Computed values

## rhombohedral Si4P3H7 (R3)
DFT-r2SCAN results
electronic permittivity by r2SCAN: 4.24